| compound | symmetry | case | functional | result |
|---|---|---|---|---|
| tetragonal H5Na2Ni | No. 123 | - | r²SCAN | shear modulus μ 21 GPa; Young modulus 51 GPa |
| Ca5Si3 | I4/mcm | (001) surface | r²SCAN | E_surf 0.92 J/m² |